Calculated properties

| compound | space group | case | experiment | functional | remark | result |
|---|---|---|---|---|---|---|
| Ba-Pd-Ga compound BaPd3Ga4 | P4/mmm, #123 | Au-on-Pd substitution (8-fold site), 16.7% Au doping | - | HSE06 | - | density of electronic states g(E) within roughly 0.4 eV on either side of the Fermi level 0.343 states/eV per atom |
| Zr3AlC (zirconium aluminum carbide) | Cmcm, #63 | Hf-on-Zr substitution (15-fold site), sublattice concentration 1/18 | - | WC | doubtful: it includes the strain energy of another functional's geometry | energy of substitution 0.01 eV |
| Rh2AsSb (001) surface | P2_1/c, #14 | 5.8 Å slab | - | PBEsol | - | density of electronic states g(E) within roughly 0.2 eV on either side of the Fermi level 0.735 states/eV per atom |
| Y3InS (yttrium indium sulfide) | Cmcm, #63 | (100) facet, 5.8 Å slab | - | HSE06 | - | calculated band-gap energy 0.00 eV |
| SnGe2Se2Te | Cmc21 | - | - | vdW-DF2 | - | effective mass of electrons 0.30 mₑ |
| RbAuSe (rubidium gold selenide) | Cmcm, #63 | - | - | r²SCAN | - | calculated lowest direct bandgap 2.392 eV |
| Ca5Sn2Sb | Fmmm | In substituting for Sn, 1 in 8 | - | r²SCAN | - | density of electronic states g(E) within roughly 0.4 eV on either side of the Fermi level 0.356 states/eV per atom |
| A15 Nb3Au | - | neutral missing Au atom, 32-site supercell | - | optB88-vdW | doubtful: the average over energy may be far from the value at the Fermi level itself, and can even change the other way | density of electronic states g(E) within roughly 0.4 eV on either side of the Fermi level 1.177 states/eV per atom |
| CdZn2STe2 | C222 | neutral Cu interstitial, 24-atom cell, from the pure elements | - | PBEsol | - | formation energy E_f 0.98 eV |
| Hf2Zr2Ti3N7 (hafnium zirconium titanium nitride) | R3m, #160 | O-on-N substitution (site 2 of 7), 4.76% O doping | - | OFR2 | - | density of electronic states g(E) within roughly 0.4 eV on either side of the Fermi level 0.379 states/eV per atom |
| Mn-Fe-Ni compound MnFe2Ni2 | R-3m, #166 | - | - | HISS | - | density of electronic states g(E) within roughly 0.2 eV on either side of the Fermi level 0.228 states/eV per atom; spin polarization ratio near the Fermi energy 0.07 %; highest spin magnetic moment among all atomic sites 4.133 Bohr magnetons |
| Ti-Ir-Sn compound Ti2Ir3Sn2 | R3m, #160 | (11-20) facet, 11.0 Å slab | - | r2SCAN+SOC | - | density of electronic states g(E) within roughly 0.2 eV on either side of the Fermi level 0.351 states/eV per atom |
| HfTi2N2 (hafnium titanium nitride) | Immm, #71 | (010) facet, 6.1 Å slab | - | HSE06 | - | calculated band-gap energy 0.00 eV |
| Gd-Pd-Bi compound GdPdBi | - | thin (110)-oriented layer, approximately 12 Å thick, with Y on the outermost Gd sites | - | PBEsol | - | highest spin magnetic moment among all atomic sites 6.943 Bohr magnetons |
| La2O | P4/mmm | P substituting for O, 1 in 8 | - | HSE06 | - | energy of substitution 2.97 eV |
| SiGe | P-4m2, #115 | Sn-on-Ge substitution (next to 2 Ge and 2 Si), sublattice concentration 1/32 | Si0.5Ge0.5 (alloy, amorphous): optical gap = 1.43 eV (film, hydrogenated a-Si,Ge:H, about 50 at.% Ge, magnetron sputtered, Tauc plot) | HSE06 | - | calculated largest eigenvalue gap in the neighborhood of the Fermi level 0.896 eV; calculated HOMO-LUMO gap 0.896 eV |